Computed values

At the transition-state theory on ωB97M-V//r2SCAN+rVV10 level, the reaction O-H* + HfI4 → O-HfI3* + HI on amorphous SiO2 with 4.1×10¹⁴ OH/cm² (1.45 nm² cell, gas at 10 Pa) (remark: r2SCAN+rVV10 missed its lab check on sticking probabilities; one patch of a glass that a learned potential made; the adsorbed and transition states count from slightly different forms of the surface; the slab has a lower form) shows a Arrhenius activation energy of the reaction from the adsorbed state (250 °C) of 0.56 eV and a log10 of the rate constant of the reaction from the adsorbed state in s⁻¹ (250 °C) of 8.3. At the transition-state theory on rev-vdW-DF2//r2SCAN+rVV10 level, the reaction O-[C3H9Si]* + Hf(NMe2)4 → O-Hf(NMe2)3* + [C3H9Si]NMe2 (Hf(NMe2)4 = tetrakis(dimethylamido)hafnium) at a full inhibitor layer of (dimethylamino)trimethylsilane (bound by SiMe3(NMe2) + H* → SiC3H9* + C2H7N; 3.4 per nm²) on amorphous InGaZnO4 with 6.9×10¹⁴ OH/cm² (1.16 nm² cell, gas at 10 Pa) (remark: not checked against measurements; from a constrained structure, not a true saddle; one patch of a glass that a learned potential made; the slab has a lower form; with estimated vibrations) shows a log10 of the net rate per site in s⁻¹, ignoring competing reactions (150 °C) of -32.8, a log10 of the net rate per site in s⁻¹, ignoring competing reactions (250 °C) of -27.7 and a log10 of the net rate per site in s⁻¹, ignoring competing reactions (350 °C) of -24.1.